| compound | space group | case | method | remark | result |
|---|---|---|---|---|---|
| YK₂SbS₄ | P2/m | neutral Y antisite on the Sb site, supercell size: 32 atoms | r2SCAN meta-GGA | - | mean radial shift ⟨Δr⟩ of the defect's first neighbours (negative if inward) -0.015 Å; maximum host-atom displacement 0.023 Å |
| UNa₂I₆ | R3̄ | sheet, 1L nanosheet | r2SCAN+D3(BJ) | - | ionization potential (IP) 6.22 eV |
| Au7CdAg2 | C2/m | - | r2SCAN+rVV10 | - | DOS near E_F (about ±0.4 eV) 0.257 states/eV per atom |
| SnBa₃O | Imma | N at the O position, substituted fraction x = 1/6 | DFT (PBEsol) | - | calculated HOMO-LUMO energy gap ΔE_HL 0.000 eV |
| VFr₂OF₅ | I4mm | S at the O position, substituted fraction x = 1/4 | DFT (PBEsol) | doubtful: the cell isn't fully relaxed | substitutional energy 2.83 eV |
| PtSbAs | P2₁3 | (001) slab, thickness t = 12.4 Å | DFT (PBEsol) | - | electron affinity χ 4.74 eV |
| In₃As₂Sb | Cmc2₁ | (110) slab, thickness t = 8.6 Å | HSE06 hybrid DFT | - | ionization potential (IP) 5.31 eV |
| MoZrHf | I4mm | (100) slab, thickness t = 8.4 Å | HSE06 hybrid DFT | doubtful: it includes the strain energy of another functional's geometry | surface energy σ 2.07 J m⁻² |